Calculated properties

compound; space group; functional; remark; result; observed
Hg₃InBr₃Cl₃; R3̄; DFT-HSE06; -; calculated lowest direct bandgap 2.75 eV; -
KFeNiP₂; P4/nmm; DFT-r2SCAN; -; magnetization M 0.0 μB/atom; -
hexagonal potassium silicofluoride; -; DFT-r2SCAN; -; enthalpy of formation -3.4 eV per atom; K2SiF6 (Fm-3m): formation enthalpy -2956 kJ/mol (298 K)
YRe3O12; P63/m; DFT-HSE06; -; enthalpy of formation -2.0 eV per atom; YRe3O12 (phase not stated): formation enthalpy -701.9 kcal/mol (298 K)
Na2Ca2(CO3)3; Amm2; PBE0; -; magnetization M 0.0 μB/atom; -
Ba₃SrF₈; I4/mmm; PBE0; -; enthalpy of formation -4.1 eV per atom; -
Fe₄Cl₁₃; P1̄; r2SCAN+rVV10; -; "maximum on-site magnetic moment 3.94 μB; magnetization 0.53 T"; -
TlDySe2; R-3m; r2SCAN+rVV10; 4f moments left out; magnetization M 0.0 μB/atom; -